Simulation summary

compound & symmetry & case & functional & change in volume [%] \\
\hline
Ba2TiSnO6 & P4/mmm & at 9 GPa & PBE & -5.217 \\
yttrium orthoniobate & P$\bar{4}$m2 & at 4 GPa & PBEsol & -2.118 \\
V$_{4}$HfS$_{5}$Se$_{5}$ & P3m1 & at 1 GPa & PBE+D3(BJ) & -2.524 \\
InAu$_{2}$ & P6$_{3}$/mmc & at 5 GPa & r2SCAN & -3.857 \\
W$_{2}$NbTa$_{2}$C$_{5}$ & R$\bar{3}$m & at 7.5 GPa & PBEsol & -1.994 \\
rhombohedral perovskite lanthanum aluminum oxide & - & at 6 GPa & PBEsol & -2.830 \\
wurtzite MgTe & P63mc & at 2 GPa & PBEsol & -4.847 \\
zinc silicon nitride & P3m1 & at 6 GPa & PBE & -3.248 \\